Calculated properties

## Ta4Se9S3 (Pm)
PET-OMat-S (machine-learned potential) results
remark: doubtful: it includes the strain energy of another functional's geometry
alloy formation enthalpy from the P21/m parent compounds TaSe3 and TaS3: 5.268 meV atom⁻¹

## Ta2Se3S3 (Pm)
PET-OMat-S (machine-learned potential) results
remark: doubtful: it includes the strain energy of another functional's geometry
alloy formation enthalpy from the P21/m parent compounds TaSe3 and TaS3: 6.530 meV atom⁻¹